NiPd2Fe8Mn [Pmm2, no. 25], uniaxially strained by +2.4% along [001] by HISS → magnetic moment 2.5 μB per atom
Hg4SSe3 [P3m1, no. 156] by DFT-PBEsol → density 7.899 g/cm³, mean distance to the nearest neighbour 2.618 Å, lattice constant a 4.299 Å, lattice constant c 14.07 Å, mean distance from the Hg site to its 4 nearest neighbours 2.635 Å
HfW2S5Te [Cm, no. 8] by r2SCAN+D3(BJ) (remark: doubtful) → hole mass (harmonic mean over directions) 1.753 m_e
CdHg3STe3 [Pmm2] by HSE12s → calculated smallest direct gap 0.321 eV